Within r²SCAN, Ta2VN3 (P-62c) is found to have a D(E) averaged from about 0.4 eV below to about 0.4 eV above E_F of 0.252 states/eV per atom.
WAlO4 (P21/c) was studied in HSEsol (remark: doubtful: a missing or small moment may come from starting with too little spin, or none), where its D(E) averaged from about 0.4 eV below to about 0.4 eV above E_F equals 0.304 states/eV per atom.
LaCo2As2 (Fmmm) was studied in r²SCAN, where its D(E) averaged from about 0.4 eV below to about 0.4 eV above E_F equals 0.529 states/eV per atom, its near-E_F spin polarization equals -3.52 % and its largest local spin magnetic moment μ_spin equals 1.035 μB.
Within SCAN+rVV10, Ti3GaC (Pm-3m) is found to have a D(E) averaged from about 0.4 eV below to about 0.4 eV above E_F of 0.627 states/eV per atom.
Ru5NiAl6 (P4/mmm) was studied in GGA-PBEsol, where its D(E) averaged from about 0.4 eV below to about 0.4 eV above E_F equals 0.665 states/eV per atom, its G_VRH equals 111.3 GPa, its Young's modulus E in the Hill approximation equals 283.7 GPa, its C11 equals 324.7 GPa, its C12 equals 151.9 GPa and its C13 equals 149.6 GPa.
Within optB88-vdW, HfMoSn2S8 (C2/m) (+1.5% biaxial strain in the (010) plane, other dimensions held) is found to have a D(E) averaged from about 0.4 eV below to about 0.4 eV above E_F of 0.469 states/eV per atom, a total energy per atom referenced to zero strain of 3.196 meV atom⁻¹ and a mean biaxial stress (tension positive) of 1.442 GPa.
Within BLYP, RuCo2NiSi8 (P4/mmm) (+1% biaxial strain in the (001) plane) (remark: doubtful) is found to have a D(E) averaged from about 0.4 eV below to about 0.4 eV above E_F of 0.372 states/eV per atom.
Within LDA, HgSbP (P3m1) is found to have a D(E) averaged from about 0.4 eV below to about 0.4 eV above E_F of 0.182 states/eV per atom.
Within HSE, Ta2PtAl3 (P63/mmc) (on the lattice of Ta2NiAl3) is found to have a D(E) averaged from about 0.4 eV below to about 0.4 eV above E_F of 0.269 states/eV per atom.
4H(a)-TaSe2 (-2% biaxial strain in the (0001) plane) was studied in mBEEF, where its D(E) averaged from about 0.4 eV below to about 0.4 eV above E_F equals 0.621 states/eV per atom.
Nb10PbSi (C2/m) was studied in GGA-PBEsol, where its D(E) averaged from about 0.4 eV below to about 0.4 eV above E_F equals 0.898 states/eV per atom.
Within LDA, Sr4NiPtCu2P4 (Imm2) (+2% biaxial strain in the (001) plane) (remark: doubtful) is found to have a D(E) averaged from about 0.4 eV below to about 0.4 eV above E_F of 0.331 states/eV per atom.